| crystal | symmetry | system | method | remark | result |
|---|---|---|---|---|---|
| Ca3Pd8Au | R3m, no. 160 | - | r2SCAN | - | EFG V_zz (Au) -2.31 ×10²¹ V/m²; Au quadrupolar asymmetry parameter η_Q 0.00; magnitude of e²qQ/h at the Au site 30.5 MHz; highest-frequency Au NQR line 15.3 MHz |
| hexagonal antiperovskite Ba3SbN | - | Ba-site vacancy (VBa), under the most favorable growth conditions for the defect | r2SCAN+rVV10 with HSE06 band edges | - | E_f(q = +2, E_F = E_VBM) 1.29 eV |
| WRh2Pt4 | C2/m, no. 12 | - | r2SCAN | - | W quadrupolar asymmetry parameter η_Q 0.38 |
| CaIrZnGa | C2/m, no. 12 | 193Ir Mössbauer parameters | r2SCAN | - | Ir quadrupole splitting -2.22 mm/s; EFG V_zz (Ir) -13.9 ×10²¹ V/m²; Ir quadrupolar asymmetry parameter η_Q 0.43 |
| Li2MnVSe4 | P2/m, no. 10 | - | r2SCAN | - | magnitude of e²qQ/h at the V site 5.72 MHz; highest-frequency V NQR line 1.18 MHz |
| I41md NbAs(001) on Pm-3m ZrIr3(100) | - | - | r2SCAN+rVV10 | the work of separation and contact potential missed their lab checks | separation work 3.53 J/m2; contact potential difference V_CPD -0.68 eV |
| MgFePt2 | P4/mmm | - | r2SCAN | - | EFG V_zz (Pt) 11.1 ×10²¹ V/m²; Pt quadrupolar asymmetry parameter η_Q 0.00 |
| SrCu3Au2 | P6/mmm | - | r2SCAN | - | EFG V_zz (Au) -23.3 ×10²¹ V/m²; Au quadrupolar asymmetry parameter η_Q 0.00; magnitude of e²qQ/h at the Au site 308 MHz; highest-frequency Au NQR line 154 MHz |
| LaCuAuSi2 | I-4m2 | 197Au Mössbauer spectrum | r2SCAN | - | Au quadrupole splitting -1.23 mm/s; EFG V_zz (Au) -11.6 ×10²¹ V/m²; Au quadrupolar asymmetry parameter η_Q 0.00 |
| ZnBeTe2 | Pmn2_1, no. 31 | - | r2SCAN + SOC | - | intrinsic Seebeck coefficient at 900 K with DOS scattering 220 uV/K |
| PtSi3P2 | P1, no. 1 | P-site vacancy (VP), Wyck. 1a, frac. coords. 0.94 0.56 0.6 | HSE06 | - | ε(+/0) − E_v 0.27 eV; E_c − ε(+/0) 0.74 eV; ε(0/-) − E_v 0.47 eV; E_c − ε(0/-) 0.55 eV |
| RhIrAsO6 | P-31c, no. 163 | - | r2SCAN | - | EFG V_zz (Rh) -0.38 ×10²¹ V/m²; EFG V_zz (Ir) 12.7 ×10²¹ V/m²; Ir quadrupolar asymmetry parameter η_Q 0.00; magnitude of e²qQ/h at the Ir site 250 MHz; highest-frequency Ir NQR line 125 MHz |
| La12MgCo6 | Im-3, no. 204 | - | r2SCAN + SOC | - | La orbital moment for magnetization along the b axis -0.012 μ_B |
| La5Sn2Sb2 | Cmce | - | r2SCAN | - | Curie point 57 K; molecular-field ordering temperature 73 K; T_CW 73 K; magnon bandwidth 65 meV; spin-wave exchange stiffness D 357 meV Å²; exchange stiffness A 0.45 pJ/m |
| amorphous As0.12Sb0.23Se0.65 | - | - | HSE06 | a learned potential made the glass; the network and its density may be an artifact of the potential | theoretical band gap (tail states excluded) 2.049 eV |
| LiMg4Os2H13 | P63/mmc | interstitial Os, in equilibrium with the phases into which the crystal would decompose | r2SCAN with HSE06 band edges | further charges may be stable | E_f(q = -3, E_F = E_VBM) 13.06 eV; E_f(q = -4, E_F = E_VBM) 16.03 eV |
| Ni2O(SO4) | C2/m, no. 12 | at T = 300 K | r2SCAN+U | - | b-direction phonon thermal conductivity k_ph 2.5 W/mK |
| amorphous Al77P15La8 oxide | - | - | r2SCAN+U with HSE06's shift | a learned potential made the glass | theoretical E_Tauc 6.116 eV; n at 633 nm 1.667 |
| RbHgPdBr5 | C2/c | - | r2SCAN+rVV10 | - | EFG V_zz (Hg) -23.1 ×10²¹ V/m²; Hg quadrupolar asymmetry parameter η_Q 0.74 |
| Mg2TiSnO6 | R3 | - | r2SCAN | - | 1D u_rms(Mg) at 0 K 0.049 Å; 1D u_rms(Ti) at 0 K 0.037 Å; 1D u_rms(Sn) at 0 K 0.030 Å; 1D u_rms(O) at 0 K 0.052 Å |
| La3IrGe3 | C2/m, no. 12 | - | r2SCAN | - | EFG V_zz (Ir) 15.0 ×10²¹ V/m²; Ir quadrupolar asymmetry parameter η_Q 0.13; magnitude of e²qQ/h at the Ir site 297 MHz; highest-frequency Ir NQR line 149 MHz |
| NbMn2Ga5 | I4/mmm, no. 139 | - | r2SCAN + SOC | - | local orbital moment on Mn for spin quantisation along the c axis 0.019 μ_B; Mn orbital moment for magnetization along the a axis 0.015 μ_B |
| wurtzite-derived Mg2SbN3 | - | antisite Mg on the Sb sublattice (MgSb), Δμ from equilibrium with the host's decomposition products | r2SCAN with HSE06 band edges | - | E_f(q = -2, E_F = E_VBM) 7.38 eV; E_f(q = -3, E_F = E_VBM) 10.22 eV |
| Ca2Ni3IrAs4 | P-4m2, no. 115 | 193Ir Mössbauer parameters | r2SCAN | - | Ir quadrupole splitting -1.86 mm/s; EFG V_zz (Ir) -12.0 ×10²¹ V/m²; Ir quadrupolar asymmetry parameter η_Q 0.00 |